First-principles data

harmonic transition-state theory on optB88-vdW//rev-vdW-DF2 predicts that the reaction SiHI* → SiH* + I* on Si-terminated tetragonal MoSi2(112) (remark: the same calculation in rev-vdW-DF2 missed its lab check on barriers; the surface itself rearranges) has a log10 of the forward rate constant in s⁻¹ (200 °C) of 10.8, a log10 of the forward rate constant in s⁻¹ (300 °C) of 11.2, a log10 of the forward rate constant in s⁻¹ (400 °C) of 11.4 and a log10 of the backward rate constant in s⁻¹ (300 °C, per site at unit coverages) of 8.8.